Computed values

## clean InSb(110), neutral C atom on Sb's site, 1.80 nm² cell
r²SCAN+rVV10 results
bond-averaged d(C–host) for C in the surface atomic layer: 2.19 angstrom
mean C–host bond distance with C in the 2nd atomic layer: 2.24 angstrom
mean C–host bond distance with C in the 3rd atomic layer: 2.25 angstrom
mean C-host bond length, fourth atomic layer: 2.24 angstrom
d_avg of the C–host bonds with C in atomic layer 6: 2.25 angstrom

## ZrSiO4 in I41/amd, interstitial Ti, with the pure elements as reservoirs
r²SCAN with HSE06 band edges results
remark: a lower state may be missing; an unsure finite-size correction; not checked against measurements
midgap formation energy: 0.86 eV
thermodynamically stable charge state at EF = E_VBM + Eg/2: 3 e

## monoclinic HfO2 in P21/c, Lu on Hf's site next to a vacancy of O, in its lowest form at each charge
r²SCAN results
remark: not checked against measurements
lowest of the three principal elastic dipole components, charge -1, Fermi level pinned to the VBM (positive = lattice dilation): 1.8 eV
middle of the three eigenvalues of the elastic dipole P, charge state q = -1, Fermi level pinned at the VBM, P > 0 for expansion: 3.9 eV
maximum eigenvalue of the elastic dipole tensor Pij for q = -1 and EF = E_VBM (positive = expansive): 8.6 eV

## gaseous CoCp(CO)(NH3), name: ammine(carbonyl)(cyclopentadienyl)cobalt
binary-encounter-Bethe (BEB) theory on Hartree-Fock orbitals with an ωB97M-V threshold results
remark: not checked against measurements; a ground state's spin is unsure
rate coefficient for ionization by electron impact (Maxwell–Boltzmann distribution, k_BT_e = 2 eV): 1.6e-15 m³/s
rate coefficient for ionization by electron impact (Maxwell–Boltzmann distribution, k_BT_e = 3 eV): 7.6e-15 m³/s
rate coefficient for ionization by electron impact (Maxwell–Boltzmann distribution, k_BT_e = 5 eV): 3.4e-14 m³/s

## W in Im-3m, scandium diffusion by exchange with a vacancy, on W's site, paired with a vacancy of W
PBEsol on r²SCAN geometries results
remark: the same calculation in r2SCAN missed its lab check on differences between solutes
Q with thermal equilibrium vacancies: 5.15 eV
activation energy of diffusion at a fixed vacancy concentration: 1.73 eV

## the reaction Ni(acac)2* → Ni(acac)* + acac* on Ni/Si-terminated NiSi(111) precovered with 3.9 I per nm², 1.54 nm² cell, acac: acetylacetonate
harmonic transition-state theory on r²SCAN+rVV10//rev-vdW-DF2 results
remark: the same calculation in rev-vdW-DF2 missed its lab check on clean surfaces' barriers; no saddle, and the path may rise further; may be too fast, as any rise to the separated fragments isn't counted; DFT didn't follow the whole path
decadic logarithm of the forward rate coefficient in s⁻¹ at 200 °C: 9.3
decadic logarithm of the forward rate coefficient in s⁻¹ at 300 °C: 10.0
decadic logarithm of the forward rate coefficient in s⁻¹ at 400 °C: 10.4
log10(sr) at 300 °C, with sr the reactive sticking coefficient without blocking by the layer: 0.0

## AlEt3 adsorbed on fluorinated anatase TiO2(101), with 5.2 terminal F and 5.2 bridging F per nm², coverage 0.86 per nm², reacted: split into AlC2H5 (on F) and C4H10 (unbound), 2 Al-C bonds opened and 1 C-C bond formed
rev-vdW-DF2//r²SCAN+rVV10 results
remark: not checked against measurements; electrons probably enter the slab's conduction band, so it's sensitive to the cell and method; counts from the monomer, though the vapour can be largely dimers; other products may be lower
energy of reactive adsorption from the gas phase, negative for exothermic adsorption: -4.20 eV

## H_i near the SiO2/Si0.5Ge0.5(001) interface, Si0.5Ge0.5 coherently strained to Si, 0.4 Å into the amorphous SiO2 from interface 2, bonded to 1 Si at charge +1, bonded to 1 Si at charge -1, Fermi level at the VBM of Si0.5Ge0.5, against H2 molecules
r²SCAN results
remark: one site in one model; includes a wider rearrangement of the stack; its depth differs with its charge; not checked against measurements
E_form(q = +1): 1.23 eV

## a bilayer of ZrSSe (S-Zr-Se from the bottom) on SnSe2 in AbC AcB stacking, sites lettered from the bottom, anions in capitals, strained to a common lattice
LDA results
remark: not checked against measurements
distance from the top atomic plane of the lower layer to the bottom atomic plane of the upper layer: 2.923 angstrom
potential step ΔV (upper minus lower vacuum): -126.7 mV
frequency of the shearing vibration between rigid layers: 11.7 cm-1
interlayer breathing mode of rigid layers: 31.1 cm-1

## ZrB2 in P6/mmm, Mg on Zr's site, rich limits set by the pure elements or spontaneous vacancies, ignoring other compounds
RPBE on r²SCAN geometries results
remark: not checked against measurements; may not be converged with the cell's size
solution energy of Mg under Zr-rich conditions, relative to bulk Mg: 2.71 eV
solution energy of Mg under B-rich conditions, relative to bulk Mg: -0.27 eV

## vapor-phase ligand metathesis of Sn(CH3)4 with SiCl(CH3)3 giving Sn(CH3)3Cl and Si(CH3)4
ωB97M-V//ωB97X-D3(BJ) results
remark: not checked against measurements
ΔH_rxn at 298 K: -15.8 kJ/mol
ΔGr at 1 bar and 100 °C: -14.4 kJ/mol
ΔGr at 1 bar and 200 °C: -14.0 kJ/mol
ΔGr at 1 bar and 300 °C: -13.6 kJ/mol
ΔGr at 1 bar and 400 °C: -13.2 kJ/mol

## gaseous Ru(CO)4(NMe3), name: tetracarbonyl(trimethylamine)ruthenium
binary-encounter-Bethe (BEB) theory on G0W0 levels//ωB97X-D3(BJ) results
remark: not checked against measurements
maximum total ionisation cross section by electron impact: 29.8 Å²
electron energy at the ionization cross section maximum: 82 eV

## Ni at the Σ11 (332)[1-10] symmetric tilt grain boundary in fcc Cu, one solute atom per 1.20 nm²
RPBE results
remark: only its sign in r2SCAN was checked against measurements
change in ideal work of separation per segregant atom, Rice-Wang thermodynamic model, segregant at its most favourable site on either fracture surface (negative if embrittling): 0.01 eV

## a single Mn adatom on Ir(110)
GGA-PBEsol results
minimum adatom–Ir distance at the TS of the lowest-barrier hop: 2.40 angstrom
height above the topmost atom of the clean surface at the saddle point of the lowest-barrier hop: 1.34 angstrom
Bader charge at the transition state of the lowest-barrier hop: 0.72 e
adatom local spin magnetic moment, magnitude, by Hirshfeld analysis at the saddle of the minimum-barrier hop: 4.04 μB

## clean Si(001)-2×1, with its top layer of Sb, reaction Sn (adatom) + Sb (top layer) → Sn (top layer) + Sb (adatom) (an adatom's exchange into the top layer), 2.36 nm² cell
rev-vdW-DF2//r²SCAN+rVV10 results
remark: not checked against measurements; a spin crossing wasn't calculated; the path was followed in a higher electronic state
activation barrier, largest rise from a minimum to a saddle: 0.99 eV
Ea,rev (largest minimum-to-saddle rise): 0.19 eV

## regular Si–Si bond near the relaxed Si0.25Ge0.75(001)/SiO2 interface, 0.7 Å into the Si0.25Ge0.75 from interface 2, total charge 0, reaction: Si-Si + HF → Si-F + H-Si
HISS results
remark: one path at one site in one model; not checked against measurements
ΔEIS vs. neutral site + HF(g): -0.03 eV
transition-state energy relative to the isolated neutral site and gas-phase HF: 1.95 eV
FS energy referenced to the separated reactants, neutral site and gas-phase HF: -0.04 eV

## quartz (SiO2) in P3221, fluorine–vacancy defect pair (F_O–V_O), net spin 0 μB at charge +1 and 1 μB at charge 0
r²SCAN results
remark: one vibration describes it poorly; the carrier changes its orbital on the way; such barriers missed their lab check, and real ones can be far lower
Marcus electron-capture barrier, q = +1: 0.01 eV
height of the crossing point above the initial-state minimum in the configuration coordinate diagram, hole capture at q = 0: 1.35 eV
Marcus hole-capture barrier, q = 0: 0.41 eV

## Al(CH3CH(CH2)CH3)(EtCp) adsorbed on Al-terminated NiAl(100)
rev-vdW-DF2 results
remark: this method missed its lab check; an adsorbate's ring lies on the surface, and has nearly left its metal; some starts fell apart, so it may be short-lived
formation energy relative to Al(s), CH4(g) and H2(g): 7.05 eV

## amorphous Ga-Zn-O with Ga:Zn = 5:1, Ga atom (bonded to 5 O at 1.80 to 2.29 Å), defect-free, quenched sample 3
LAK on r²SCAN geometries results
remark: such values missed their lab check; a learned potential made the glass
⁷¹Ga NMR quadrupolar coupling parameter C_Q: 27.5 MHz

## Al2O3(0001) (α phase, bare surface), reaction Al(OCH3)2* + CH3OH(g) → Al(OCH3)3* + H* (on O) at a top Al atom (originally bonded to 3 O), 1.37 nm² cell
ωB97M-V//r²SCAN+rVV10 results
remark: not checked against measurements
ΔE_uptake of the ligand: -3.36 eV

## PtAl in P213, O at a vacancy of Pt near Pt on Al's site
RPBE results
remark: not checked against measurements
formation energy relative to that of off-center O on Al's site: -1.07 eV

## Mo in Im-3m, substitutional Si-Cl pair (both on Mo sites), 108-site supercell, 4.79 Å apart, on lattice sites 4.46 Å apart, sharing no host neighbours
PBEsol on rescaled r²SCAN geometries results
remark: the same calculation in r2SCAN missed its lab check on indium's pairs in Cu and Ag; may not be converged with the k-mesh
binding energy (positive for attraction): 0.000 eV

## the gas-phase abstraction Co(tmeda)Cl2 + O → Co(CH3N(CH2)CH2CH2N(CH3)CH3)Cl2 + OH, tmeda: tetramethylethylenediamine
PBE0-D3(BJ)//ωB97X-D3(BJ) results
remark: the same calculation in ωB97M-V missed its lab check on activation energies; the saddle lies below the separated products; a far lower saddle may exist
ΔH_act at 298 K (quartet PES, separated reactants as zero): -80.4 kJ/mol

## 4H-SiC in P63mc, Cl on C's site next to interstitial H, on the hexagonal site of C, net spin 0 μB at charge 0 and 1 μB at charge -1
HSE06 results
remark: depends on the cell's size
acceptor ionization energy (0/1-): 3.02 eV
(0/1-) CTL below the CBM: 0.12 eV

## amorphous In-Ga-O with In:Ga = 2:1, O atom (bonded to 2 In and 1 Ga; 3.03 Å from the defect) at interstitial H (charge +1; as a hydroxyl; nearest metals Ga at 2.4 Å, In at 2.6 Å, Ga at 2.8 Å, Ga at 2.9 Å and In at 3.0 Å)
r²SCAN results
remark: not checked against measurements; a learned potential made the glass; without the cell's charged background, about 0.2 eV higher per unit of positive charge; with the core hole its sign may differ
initial-state contribution to the O 1s binding energy shift from the average over O atoms in the defect-free film: 0.25 eV
O 1s BE shift (initial state only, same atom, defective minus pristine): 0.05 eV

## MgAl2O4 spinel in Fd-3m, ruthenium at an interstitial site (Ru_i)
G0W0 from r²SCAN + r²SCAN relaxation energies results
remark: a lower state may be missing; less sure for a partly filled d or f shell; the host's gap may be too narrow; not converged with the cell's size; not checked against measurements
acceptor ionization energy (0/1-): 6.28 eV
(1-/2-) CTL above the VBM: 7.52 eV

## reaction Ru(chd)(CO)3* → Ru(CO)3* + chd* on Ru(10-15) precovered with 11.8 H per nm², 1.69 nm² cell, chd: 1,3-cyclohexadiene
harmonic transition-state theory on RPBE//rev-vdW-DF2 results
remark: an adsorbed state may be short-lived; DFT didn't follow the whole path; may be too fast, as any rise to the separated fragments isn't counted; the reactant is unbound in this method, so this means little
decadic logarithm of the forward rate coefficient in s⁻¹ at 200 °C: 5.3
decadic logarithm of the forward rate coefficient in s⁻¹ at 300 °C: 7.1
decadic logarithm of the forward rate coefficient in s⁻¹ at 400 °C: 8.3

## amorphous indium gallium zinc oxide with an atomic ratio of In:Ga:Zn = 3:2:1, O atom (bonded to 2 In and 1 Ga at 1.83 to 2.22 Å), defect-free, quenched sample 3
LAK on r²SCAN geometries results
remark: such values missed their lab check; a learned potential made the glass
oxygen-17 quadrupolar coupling C_Q: 3.90 MHz

## bond scission in RhCl(PF3)2* to give RhCl(PF3)* and PF3* on Rh(211) with a pre-existing CH3 adlayer of density 7.9 nm⁻², 1.78 nm² cell
harmonic transition-state theory on r²SCAN+rVV10//rev-vdW-DF2 results
remark: the same calculation in rev-vdW-DF2 missed its lab check on clean surfaces' barriers; the layer rearranges into a higher form than its reference, and a lower one may exist; the search may have missed a lower arrangement of the layer; only an estimate, as no saddle converged; the slab's lower magnetic state isn't used; may be too fast, as any rise to the separated fragments isn't counted
log10(sr) at 300 °C, with sr the reactive sticking coefficient without blocking by the layer: 0.0

## perovskite SrTiO3 with 1 Ba for Sr and 1 Hf for Ti in 8 formula units, one quasi-random cell, stress-free, space group R3, pseudocubic axes a ≤ b ≤ c, single domain at 0 K and fixed strain
LDA results
remark: the same calculation in r2SCAN+rVV10 missed its lab check; seems to include a switch that may be irreversible; the cell is polar, so this may be a frozen ferroelectric's response; omits the quantum motion that keeps real SrTiO3 non-polar
c-axis relative permittivity between −1 and +1 MV/cm: 206
field-induced polarization at 1 MV/cm along c (stiffer field polarity): 7.00 μC/cm2
stored energy density at 1 MV/cm along c (stiffer field polarity): 3.11 J/cm³
dielectric polarization induced by a c-axis bias of 1 MV/cm of the softer polarity: 29.24 μC/cm2
ESD at 1 MV/cm (along c, softer polarity): 8.68 J/cm³

## AlN (aluminum nitride), sulfur–vacancy defect pair (S_N–V_Al), charge +1, spin 3/2, about Cs symmetry, nucleus: Al with 4 N at 1.88 to 1.89 Å, 1.88 Å from the atom with the most spin, mean of 2 alike, the higher in isotropic coupling's size of 2 such
HSE06 results
remark: the ground state is unsure; the isotropic part lacks core polarization
a_iso(²⁷Al): -9.76 MHz
²⁷Al anisotropic hyperfine constant b (A∥ = a + 2b): 0.33 MHz

## the gas-phase protolysis WO2Cl2 + HN(CH3)2 → WO2(N(CH3)2)Cl + HCl
CCSD(T)//ωB97X-D3(BJ) results
remark: the same calculation in ωB97M-V missed its lab check on transition metals' reaction enthalpies
ΔH_rxn at 298 K: 1.0 kJ/mol